PBEsol (partly with r2SCAN force constants) + T-matrix and Boltzmann transport run on diamond cubic Si (space group Fd-3m), Ta on Si's site, charge +1, Ta relaxed off the site, no free-carrier scattering, 1e20 defects/cm³ (remark: the same calculation in r2SCAN missed its lab check on dopants that give free carriers; from a small supercell, whose images affect the defect strongly) finished: κ_lat at 300 K with the defects modeled as pure mass disorder = 52.4 W m-1 K-1, LTC at 300 K with the defect modelled solely by changes in interatomic force constants = 68.2 W m-1 K-1
r2SCAN + T-matrix and Boltzmann transport run on wurtzite gallium(III) nitride (space group P63mc, #186), chromium dopant on a gallium site (CrGa), 1 × 10^20 defects per cm^3, each with charge +1 and 2 unpaired electrons, no scattering by free carriers, mean over crystal directions (remark: this method missed its lab check on dopants that give free carriers; the defect's scattering is probably a little low; leaves out scattering by the defect's spin or reorientation; the change in the bonds probably reaches beyond the atoms calculated) finished: LTC at 300 K with the defect modelled solely by changes in interatomic force constants = 202 W m-1 K-1
PBEsol (partly with r2SCAN force constants) + T-matrix and Boltzmann transport run on zinc-blende GaP (space group F-43m), C on Ga's site, charge +1, no free-carrier scattering (remark: the same calculation in r2SCAN missed its lab check on dopants that give free carriers; the defect's scattering is probably a little low) finished: κ_lat(300 K) at a defect concentration of 1×10¹⁷ cm⁻³ = 96.8 W m-1 K-1, phononic thermal conductivity at 300 K with 1 × 10¹⁸ defects per cubic centimeter = 95.7 W m-1 K-1, lattice thermal conductivity κl (300 K, 1e19 defects/cm³) = 86.8 W m-1 K-1, lattice contribution to the thermal conductivity at 300 K with 1 × 10²⁰ defects per cm³ = 52.5 W m-1 K-1, 300 K lattice thermal conductivity at a defect density of 1E21 cm-3 = 21.0 W m-1 K-1
PBEsol (partly with r2SCAN force constants) + T-matrix and Boltzmann transport run on zinc-blende InP (space group F-43m), As on In's site, neutral (remark: the same calculation in r2SCAN missed its lab check; from a small supercell, whose images affect the defect strongly) finished: κ_lat(300 K) at a defect concentration of 1×10¹⁷ cm⁻³ = 50.4 W m-1 K-1, phononic thermal conductivity at 300 K with 1 × 10¹⁸ defects per cubic centimeter = 45.4 W m-1 K-1, lattice thermal conductivity κl (300 K, 1e19 defects/cm³) = 30.9 W m-1 K-1, lattice contribution to the thermal conductivity at 300 K with 1 × 10²⁰ defects per cm³ = 15.0 W m-1 K-1, 300 K lattice thermal conductivity at a defect density of 1E21 cm-3 = 5.47 W m-1 K-1
PBEsol (partly with r2SCAN force constants) + T-matrix and Boltzmann transport run on 3C-silicon carbide (space group F-43m, #216), lanthanum dopant on a silicon site (LaSi), 1×10²⁰ cm⁻³ of defects in the -1 charge state, neglecting phonon-carrier scattering (remark: the same calculation in r2SCAN missed its lab check on dopants that give free carriers; may not be converged in the phonon mesh; from a small supercell, whose images affect the defect strongly) finished: κ_lat at 300 K with the defects modeled as pure mass disorder = 183 W m-1 K-1
HSE06 (partly with r2SCAN force constants) + T-matrix and Boltzmann transport run on cubic aluminum arsenide, antimony dopant on an aluminum site (SbAl), 1×10²⁰ cm⁻³ of defects in the +2 charge state, neglecting phonon-carrier scattering (remark: the same calculation in r2SCAN missed its lab check on dopants that give free carriers; the defect's scattering is probably a little low; from a small supercell, whose images affect the defect strongly) finished: κL (300 K, boundary MFP 20 nm) = 7.00 W m-1 K-1, κL (300 K, boundary MFP 100 nm) = 14.4 W m-1 K-1, κL (300 K, boundary MFP 1000 nm) = 24.5 W m-1 K-1
HSE06 (partly with r2SCAN force constants) + T-matrix and Boltzmann transport run on MgO (magnesia) (space group Fm-3m, #225), rhodium dopant on a magnesium site (RhMg), 1×10²⁰ cm⁻³ of defects in the +1 charge state, neglecting phonon-carrier scattering (remark: the same calculation in r2SCAN missed its lab check on dopants that give free carriers; the defect's scattering is probably a little low) finished: LTC at 300 K with the defect modelled solely by changes in interatomic force constants = 51.7 W m-1 K-1
PBEsol (partly with r2SCAN force constants) + T-matrix and Boltzmann transport run on wurtzite beryllia (space group P63mc, #186), chlorine dopant on an oxygen site (ClO), defects of charge +1 at 1×10²⁰ cm⁻³, no scattering by free electrons or holes, mean over crystal directions (remark: the same calculation in r2SCAN missed its lab check on dopants that give free carriers) finished: κ_lat at 300 K with the defects modeled as pure mass disorder = 251 W m-1 K-1
PBEsol (partly with r2SCAN force constants) + T-matrix and Boltzmann transport run on zincite (zinc(II) oxide), phosphorus dopant on a zinc site (PZn), defects of charge +3 at 1×10²⁰ cm⁻³, no scattering by free electrons or holes, mean over crystal directions (remark: the same calculation in r2SCAN missed its lab check on dopants that give free carriers) finished: κ_lat at 300 K with the defects modeled as pure mass disorder = 43.4 W m-1 K-1
r2SCAN + T-matrix and Boltzmann transport run on alpha-aluminum oxide (space group R-3c, #167), beryllium dopant on an aluminum site (BeAl), defect charge +3, Be in a relaxed off-site position, scattering by free carriers excluded, 1e20 defects per cm³, mean over crystal directions (remark: this method missed its lab check on dopants that give free carriers) finished: κ_lat at 300 K with the defects modeled as pure mass disorder = 38.4 W m-1 K-1
HSE06 (partly with r2SCAN force constants) + T-matrix and Boltzmann transport run on ZnInGaO4 (indium gallium zinc oxide) (space group R3m, #160), gold dopant on an indium site (AuIn), orientationally averaged, ordered configuration, 1×10²⁰ cm⁻³ defects in the +2 charge state, without scattering by free carriers (remark: the same calculation in r2SCAN missed its lab check on dopants that give free carriers; the defect's scattering is probably a little low; the change in the bonds probably reaches beyond the atoms calculated; the real, disordered material conducts heat much less well) finished: κL (300 K, boundary MFP 20 nm) = 5.12 W m-1 K-1, κL (300 K, boundary MFP 100 nm) = 8.74 W m-1 K-1, κL (300 K, boundary MFP 1000 nm) = 14.7 W m-1 K-1
HSE06 (partly with r2SCAN force constants) + T-matrix and Boltzmann transport run on cubic diamond (carbon), substitutional nickel dopant (NiC), q = +1, 1 unpaired spin, defect density 1e20 cm⁻³, without phonon-carrier scattering (remark: the same calculation in r2SCAN missed its lab check on dopants that give free carriers; leaves out scattering by the defect's spin or reorientation; rough, as its spin state depends on the k-points; rough, as a distortion around the defect is nearly unstable) finished: κL (300 K, boundary MFP 20 nm) = 61.2 W m-1 K-1, κL (300 K, boundary MFP 100 nm) = 154 W m-1 K-1, κL (300 K, boundary MFP 1000 nm) = 258 W m-1 K-1
PBEsol (partly with r2SCAN force constants) + T-matrix and Boltzmann transport run on diamond-cubic Ge (space group Fd-3m), Cd on Ge's site, charge -2, no free-carrier scattering, 1e20 defects/cm³ (remark: the same calculation in r2SCAN missed its lab check on dopants that give free carriers; the host's gap nearly or wholly closes in this functional; sensitive to a small gap between the defect's levels) finished: κ_lat at 300 K with the defects modeled as pure mass disorder = 45.7 W m-1 K-1, LTC at 300 K with the defect modelled solely by changes in interatomic force constants = 32.4 W m-1 K-1
PBEsol (partly with r2SCAN force constants) + T-matrix and Boltzmann transport run on cubic gallium(III) arsenide, antimony dopant on an arsenic site (SbAs), neutral defects at 1e20 cm⁻³ (remark: the same calculation in r2SCAN missed its lab check) finished: κL (300 K, boundary MFP 20 nm) = 5.55 W m-1 K-1, κL (300 K, boundary MFP 100 nm) = 11.4 W m-1 K-1, κL (300 K, boundary MFP 1000 nm) = 20.6 W m-1 K-1
PBEsol (partly with r2SCAN force constants) + T-matrix and Boltzmann transport run on wurtzite AlN (space group P63mc), Be on Al's site, charge -1, no free-carrier scattering, 1e20 defects/cm³, averaged over directions (remark: the same calculation in r2SCAN missed its lab check on dopants that give free carriers; the defect's scattering is probably a little low) finished: LTC at 300 K with the defect modelled solely by changes in interatomic force constants = 238 W m-1 K-1
PBEsol (partly with r2SCAN force constants) + T-matrix and Boltzmann transport run on zinc-blende Ge0.5Si0.5, tungsten dopant on a silicon site (WSi), chemically ordered model, uncharged defects at 1E20/cm³, 2 unpaired e⁻ per defect (remark: the same calculation in r2SCAN missed its lab check; leaves out scattering by the defect's spin or reorientation; from a small supercell, whose images affect the defect strongly; the real, disordered material conducts heat much less well) finished: κ_lat at 300 K with the defects modeled as pure mass disorder = 41.0 W m-1 K-1, LTC at 300 K with the defect modelled solely by changes in interatomic force constants = 50.7 W m-1 K-1
PBEsol (partly with r2SCAN force constants) + T-matrix and Boltzmann transport run on zinc-blende aluminium phosphide (space group F-43m, #216), indium dopant on an aluminum site (InAl), neutral defects at 1e20 cm⁻³ (remark: the same calculation in r2SCAN missed its lab check) finished: κL (300 K, boundary MFP 20 nm) = 9.75 W m-1 K-1, κL (300 K, boundary MFP 100 nm) = 18.6 W m-1 K-1, κL (300 K, boundary MFP 1000 nm) = 28.3 W m-1 K-1
r2SCAN + T-matrix and Boltzmann transport run on β-silicon nitride (space group P63/m, #176), magnesium interstitial (Mg_i), defects of charge +2 at 1×10²⁰ cm⁻³, no scattering by free electrons or holes, mean over crystal directions (remark: this method missed its lab check on dopants that give free carriers; the defect's scattering is probably a little low; this method makes the pure crystal's conductivity far too high; rough, as an atom is too loosely held to be harmonic) finished: κL (300 K, boundary MFP 20 nm) = 21.8 W m-1 K-1, κL (300 K, boundary MFP 100 nm) = 50.9 W m-1 K-1, κL (300 K, boundary MFP 1000 nm) = 100 W m-1 K-1
PBEsol (partly with r2SCAN force constants) + T-matrix and Boltzmann transport run on BN (boron nitride) (space group F-43m, #216), zinc interstitial (Zn_i), 1×10²⁰ cm⁻³ of defects in the +2 charge state, neglecting phonon-carrier scattering (remark: the same calculation in r2SCAN missed its lab check on dopants that give free carriers; the defect's scattering is probably a little low; from a small supercell, whose images affect the defect strongly) finished: lattice thermal conductivity at 300 K with defect scattering from force-constant changes only (defect mass neglected) = 410 W m-1 K-1
HSE06 (partly with r2SCAN force constants) + T-matrix and Boltzmann transport run on zinc-blende boron arsenide, tungsten dopant on a boron site (WB), q = -1, W relaxed off-site to a vacancy–interstitial-like geometry, no electron–phonon scattering, defect density 1e20 cm⁻³ (remark: the same calculation in r2SCAN missed its lab check on dopants that give free carriers; rough, as its electronic state depends on the k-points; rough, as it relaxed to another structure than r2SCAN's; that move may be an artifact of one k-point) finished: κL (300 K, boundary MFP 20 nm) = 12.3 W m-1 K-1, κL (300 K, boundary MFP 100 nm) = 21.1 W m-1 K-1, κL (300 K, boundary MFP 1000 nm) = 31.7 W m-1 K-1
PBEsol (partly with r2SCAN force constants) + T-matrix and Boltzmann transport run on zinc-blende gallium antimonide, fluorine dopant on an antimony site (FSb), neutral, off-site F, vacancy–interstitial-like, defect concentration 1×10²⁰ cm⁻³ (remark: the same calculation in r2SCAN missed its lab check; from a small supercell, whose images affect the defect strongly; the host's gap nearly or wholly closes in this functional; sensitive to a small gap between the defect's levels) finished: κL (300 K, boundary MFP 20 nm) = 2.52 W m-1 K-1, κL (300 K, boundary MFP 100 nm) = 4.09 W m-1 K-1, κL (300 K, boundary MFP 1000 nm) = 6.51 W m-1 K-1
r2SCAN + T-matrix and Boltzmann transport run on c-boron phosphide, silicon interstitial (Si_i), 1×10²⁰ cm⁻³ of defects in the +2 charge state, neglecting phonon-carrier scattering (remark: this method missed its lab check on dopants that give free carriers) finished: lattice thermal conductivity at 300 K with defect scattering from force-constant changes only (defect mass neglected) = 233 W m-1 K-1
r2SCAN + T-matrix and Boltzmann transport run on monoclinic hafnia, boron dopant on a hafnium site (BHf), charge state -1, off-site B (interstitial–vacancy-like), free-carrier scattering neglected, defect concentration 1×10²⁰ cm⁻³, directionally averaged (remark: this method missed its lab check on dopants that give free carriers; the defect's scattering is probably a little low; the host's anharmonic force constants fit less well than usual) finished: κL (300 K, boundary MFP 20 nm) = 4.43 W m-1 K-1, κL (300 K, boundary MFP 100 nm) = 6.41 W m-1 K-1, κL (300 K, boundary MFP 1000 nm) = 8.68 W m-1 K-1
r2SCAN + T-matrix and Boltzmann transport run on rutile SnO2 (space group P42/mnm), V on Sn's site, charge +1, no free-carrier scattering, averaged over directions (remark: this method missed its lab check on dopants that give free carriers; the defect's scattering is probably a little low; the change in the bonds probably reaches beyond the atoms calculated) finished: κ_lat(300 K) at a defect concentration of 1×10¹⁷ cm⁻³ = 47.1 W m-1 K-1, phononic thermal conductivity at 300 K with 1 × 10¹⁸ defects per cubic centimeter = 47.0 W m-1 K-1, lattice thermal conductivity κl (300 K, 1e19 defects/cm³) = 45.4 W m-1 K-1, lattice contribution to the thermal conductivity at 300 K with 1 × 10²⁰ defects per cm³ = 36.5 W m-1 K-1, 300 K lattice thermal conductivity at a defect density of 1E21 cm-3 = 18.4 W m-1 K-1